Calculated properties

1. As2IrLa in R-3m, #166: HSE06 hybrid DFT theoretical band gap 0.00 eV
2. ClH3Si in Cmc21, #36, at 4 GPa: DFT-LDA (remark: without LO-TO splitting) highest zone-center phonon 2251 cm⁻¹